| compound | space group | case | functional | mean U by linear response [eV] | mean V to the ligands by linear response [eV] | d share of the valence-band top by PBEsol+U+V [%] |
|---|---|---|---|---|---|---|
| pseudobrookite Fe2TiO5 | - | element: Fe | PBEsol+U+V | 6.25 | 1.15 | 17 |
| Mg7 Ni16 O32 Pb1 | No. 5 | element: Ni | PBEsol+U+V | 9.35 | 1.14 | 14 |
| Cu2 O5 Sr3 | No. 71 | element: Cu | PBEsol+U+V | 9.78 | 1.20 | 4 |
| B1 O6 V3 | No. 62 | element: V | PBEsol+U+V | 6.07 | 1.01 | 49 |
| Ba2 O9 V3 | No. 4 | element: V | PBEsol+U+V | 6.21 | 1.44 | 8 |
| maricite-type AgMnVO4 | - | element: Mn | PBEsol+U+V | 6.99 | 0.94 | 53 |
| La2NiIrO6 | P21/c | element: Ir | PBEsol+U+V | 4.81 | 0.79 | 33 |
| Al4 O9 V2 | No. 165 | element: V | PBEsol+U+V | 5.77 | 0.95 | 48 |
| Fe1 O7 Sb3 | No. 20 | element: Fe | PBEsol+U+V | 6.60 | 1.21 | 4 |
| Ba6PtTi5O18 | P3m1 | element: Pt | PBEsol+U+V | 5.50 | 1.00 | 10 |
| Ga2 O4 V1 | No. 74 | element: V | PBEsol+U+V | 6.34 | 0.83 | 75 |
| K1 O7 V3 | No. 12 | element: V | PBEsol+U+V | 6.46 | 1.20 | 42 |
| tetragonal spinel Mn2TiO4 | - | element: Mn | PBEsol+U+V | 6.52 | 0.89 | 33 |
| Cr1 Dy3 O6 | No. 148 | element: Cr | PBEsol+U+V | 6.51 | 0.91 | 8 |
| MgMo2O4 | Fd-3m | element: Mo | PBEsol+U+V | 4.28 | 0.83 | 62 |